At the HSE06+D3(BJ) level, TlGaSSe (P63mc) (+2.4% (0001) biaxial strain) shows a calculated band gap of 0.56 eV.

According to SCAN, Ga3As2Sb (P31m) has a calculated band gap of 0.00 eV.

At the r2SCAN+rVV10 level, IrRh5Ni3 (P31m) shows a calculated band gap of 0.00 eV.

At the HSE level, Al3BN2P2 (P-4m2) shows a calculated band gap of 1.13 eV.